{"formula": "a free-standing (110) film of 6 cation layers cut from tetragonal (P42/nmc) ZrO2", "case": "indexed on a 3.6 × 3.6 × 5.2 Å cell, at -3% biaxial strain, bare", "xc": "one-shot HSE06 on r2SCAN+rVV10 orbitals and geometries", "remark": "not checked against measurements; it may have no barrier to the lower form; only metastable; the k-mesh can miss a band edge", "electron affinity measured from the bulk E_C to the mean of the two surface vacuum levels [eV]": 3.39}
{"formula": "unsupported 8-cation-layer HfO₂ (100) slab cleaved from the antipolar Pbca phase", "case": "indices based on a 10.0 × 5.2 × 5.0 Å unit cell, bare surfaces", "xc": "r2SCAN+rVV10", "remark": "not checked against measurements; the k-mesh can miss a band edge", "electron affinity measured from the bulk E_C to the mean of the two surface vacuum levels [eV]": 3.05}
{"formula": "a free-standing (-111) film of 5 cation layers cut from monoclinic (P21/c) Hf0.5Zr0.5O2", "case": "Hf and Zr in alternate planes, bare", "xc": "one-shot HSE06 on r2SCAN+rVV10 orbitals and geometries", "remark": "not checked against measurements; the k-mesh can miss a band edge", "electron affinity measured from the bulk E_C to the mean of the two surface vacuum levels [eV]": 2.50}